Computed values

## TlAlPAs in Pmm2
PBE+D3 results
calculated energy separation between the highest filled and lowest empty states: 0.000 eV

## tetragonal MoPO5 in P4/n
HSE06 hybrid DFT results
calculated energy separation between the highest filled and lowest empty states: 2.414 eV
largest atomic spin magnetic moment: 0.895 μB

## CdCr<sub>2</sub>Se<sub>4</sub> in I4<sub>1</sub>/amd, Ga<sub>Cd</sub> defect, 1 out of 4
DFT (PBEsol) results
remark: doubtful: the moment doesn't fit the electron count, so bands are partly filled on this k-mesh
calculated energy separation between the highest filled and lowest empty states: 0.000 eV

## Na<sub>2</sub>LiSbO<sub>4</sub> in P-6m2, (0001) biaxial strain ε<sub>∥</sub> = -1%, ordered-cell indexing
HSE06 hybrid DFT results
calculated energy separation between the highest filled and lowest empty states: 0.018 eV

## Cd2AsBr in P3m1
PW91 results
calculated energy separation between the highest filled and lowest empty states: 0.000 eV

## ordered In<sub>0.25</sub>Ga<sub>0.75</sub>N in P3m1, Mn<sub>Ga</sub> defect (site 2 of 3), 8.33% Mn doping
DFT (PBEsol) results
calculated energy separation between the highest filled and lowest empty states: 0.000 eV

## Li<sub>6</sub>LaYBi<sub>4</sub> in P2/m, Ge<sub>Bi</sub> defect (next to 2 La, 7 Li and 1 Y), 1 out of 8
revPBE results
calculated energy separation between the highest filled and lowest empty states: 0.000 eV

## ordered SrIn<sub>0.5</sub>Al<sub>3.5</sub> in C222, Ba<sub>Sr</sub> defect, 16.7% Ba doping
r2SCAN meta-GGA results
calculated energy separation between the highest filled and lowest empty states: 0.000 eV

## CdHg<sub>2</sub>Te<sub>3</sub> in P3m1, I<sub>Te</sub> defect (next to 4 Hg), 1 out of 12
r2SCAN meta-GGA results
calculated energy separation between the highest filled and lowest empty states: 0.000 eV

## Cd<sub>6</sub>S<sub>3</sub>SeTe<sub>2</sub> in P3m1, In<sub>Cd</sub> defect (site 6 of 6), 1 out of 18
DFT (PBEsol) results
calculated energy separation between the highest filled and lowest empty states: 0.000 eV

## InGa<sub>3</sub>Al<sub>2</sub>N<sub>6</sub> in Cm, Mn<sub>Al</sub> defect (site 1 of 2), 25% Mn doping
HSE06 hybrid DFT results
calculated energy separation between the highest filled and lowest empty states: 1.359 eV
net spin magnetisation per cell: 4 μB
largest atomic spin magnetic moment: 3.326 μB

## ordered MoS<sub>0.75</sub>Se<sub>0.75</sub>Te<sub>0.5</sub> in Pm, neutral v<sub>Te</sub> defect (site 1 of 2), 24-atom supercell
PBE+D3(BJ) results
calculated energy separation between the highest filled and lowest empty states: 0.180 eV

## BiSbSe<sub>3</sub> in R3m, ε<sub>biaxial</sub> = -0.5%, strain plane (0001)
revPBE+D3(BJ) results
calculated energy separation between the highest filled and lowest empty states: 0.000 eV

## cubic PbF<sub>2</sub>, Sb<sub>Pb</sub> defect, 1 out of 8
PBE0@PBE results
calculated energy separation between the highest filled and lowest empty states: 2.707 eV
net spin magnetisation per cell: 1 μB
largest atomic spin magnetic moment: 0.308 μB

## GeSi<sub>11</sub> in Pmm2, neutral v<sub>Si</sub> defect (site 3 of 7), 24-atom supercell
HSE06 hybrid DFT results
remark: doubtful: the step to a band edge, which was taken from another method's bands, may not hold here
calculated energy separation between the highest filled and lowest empty states: 0.000 eV

## ordered Ta<sub>0.5</sub>Nb<sub>0.5</sub>P in Imm2, neutral Ta<sub>Nb</sub> defect, 36-atom supercell
DFT (PBE) results
calculated energy separation between the highest filled and lowest empty states: 0.000 eV

## InTe in R3m, neutral In vacancy (site 1 of 2), under +1.2% of biaxial strain in the (0001) plane, 28-atom cell
DFT-LDA results
calculated energy separation between the highest filled and lowest empty states: 0.000 eV

## CdGeNAs in P3m1, neutral N<sub>i</sub> defect, 36-atom supercell
DFT (PBE) results
calculated energy separation between the highest filled and lowest empty states: 0.000 eV

## BaScGeH in P-6m2, La<sub>Ba</sub> defect, 1 out of 8
DFT (PBEsol) results
calculated energy separation between the highest filled and lowest empty states: 0.000 eV

## Hf2SnS6, neutral Sn-on-S antisite (next to 2 Hf and 1 Sn) in a sheet, 27-atom cell
LAK results
remark: doubtful: the k-points may have missed a band edge, or a crossing of bands
calculated energy separation between the highest filled and lowest empty states: 0.083 eV

## ordered K<sub>0.5</sub>Na<sub>0.5</sub>Li<sub>3</sub>PbO<sub>4</sub> in P1, Ag<sub>Li</sub> defect (site 5 of 6), 1 out of 12
PBE0 results
calculated energy separation between the highest filled and lowest empty states: 2.936 eV

## ordered W<sub>0.75</sub>Mo<sub>0.25</sub>Se<sub>2</sub> in Pmm2, neutral v<sub>W</sub> defect (site 3 of 3), 24-atom supercell
vdW-DF-C09 results
calculated energy separation between the highest filled and lowest empty states: 0.000 eV

## In<sub>2</sub>GaAsSb<sub>2</sub> in P3m1, Al<sub>In</sub> defect (next to 3 As and 1 Sb), 1 out of 8
DFT-LDA results
calculated energy separation between the highest filled and lowest empty states: 0.000 eV

## WMo<sub>2</sub>Si<sub>6</sub> in C222, neutral v<sub>W</sub> defect, 36-atom supercell
r2SCAN meta-GGA results
calculated energy separation between the highest filled and lowest empty states: 0.000 eV

## F1 O2 Rb1 S1 in No. 11, H-on-O substitution ($\mathrm{H_{O}}$), 12.5% H
HSE06 hybrid DFT results
calculated energy separation between the highest filled and lowest empty states: 2.702 eV
net spin magnetisation per cell: 1 μB
largest atomic spin magnetic moment: 0.217 μB

## ordered In<sub>0.5</sub>Ga<sub>0.5</sub>As<sub>0.75</sub>Sb<sub>0.25</sub> in Amm2, Pb<sub>In</sub> defect, 25% Pb doping
DFT (PBE) results
calculated energy separation between the highest filled and lowest empty states: 0.000 eV

## BiSbSeTe2 in P1
DFT-LDA results
calculated energy separation between the highest filled and lowest empty states: 0.142 eV

## α-Sr, Ba<sub>Sr</sub> defect, 1 out of 27
DFT (PBEsol) results
calculated energy separation between the highest filled and lowest empty states: 0.000 eV

## ordered In<sub>0.4</sub>Ga<sub>0.6</sub>As in Cm
DFT (PBE) results
calculated energy separation between the highest filled and lowest empty states: 0.000 eV

## ReAg<sub>2</sub>Cl<sub>6</sub> in R-3, neutral v<sub>Re</sub> defect, 36-atom supercell
DFT (PBEsol) results
calculated energy separation between the highest filled and lowest empty states: 0.000 eV

## YSc3InN5 in I4mm
DFT (PBE) results
calculated energy separation between the highest filled and lowest empty states: 0.161 eV

## ordered Ga<sub>0.5</sub>In<sub>0.5</sub>As<sub>0.5</sub>Sb<sub>0.5</sub> in R3m
DFT (PBEsol) results
calculated energy separation between the highest filled and lowest empty states: 0.000 eV